{"formula": "Ni3P-type Ta₃Ge", "xc": "BEEF-vdW", "electronic DOS in a window of about ±0.4 eV centered on the Fermi energy [states/eV per atom]": 0.655}
{"formula": "Sn₂PdBa", "sg": "Pnma, #62", "xc": "r²SCAN", "electronic DOS in a window of about ±0.4 eV centered on the Fermi energy [states/eV per atom]": 0.394, "ΔE relative to Cmcm [meV per atom]": 118.5}